{"formula": "orthorhombic (Pca2_1) Hf0.5Zr0.5O2(001) ferroelectric capacitor with Ti-terminated TiN(111) electrodes at zero bias", "case": "8 cation planes thick, ordered alloy, rock-salt TiN strained to fit the film, abrupt single-domain model, polarization counted from cubic fluorite, with Pt in place of the metal of the electrode's first plane at its top interface, polarized toward the top interface", "xc": "r2SCAN+rVV10", "remark": "not checked against measurements; an electrode reconstructed", "zero-field OOP polarization of the mid-film geometry (ref. cubic fluorite) [μC/cm²]": 69.0, "electric flux density at the center of the film [μC/cm²]": 73.5, "εzz at the film center (relative to bulk at the same in-plane lattice) [%]": -0.6}